DFT results

1. bare Ru(0001) versus methylated amorphous SiO2 (a model of SiOCH), with 2.8 Si-CH3 and 1.4 OH per nm², initial uptake of bis(ethylcyclopentadienyl)ruthenium after the inhibitor butanal (100 Pa; a layer with a one-molecule gap in each cell wherever it stays), at 10 Pa precursor: transition-state theory on optB88-vdW//r²SCAN+rVV10 (no better than guessing on published processes) (remark: r2SCAN+rVV10 missed its lab check on sticking probabilities; first steps on ideal surfaces, not a film's selectivity; one patch of a glass that a learned potential made; the slab may have a lower form; this approach missed its lab check on selectivity; uptake on Ru(0001) may be too high; uptake on SiOCH may be too high) log10 of the ratio of the uptake rate on Ru(0001) to that on SiOCH at 250 °C 14.7, log10 of the ratio of the uptake rate on Ru(0001) to that on SiOCH at 350 °C 12.0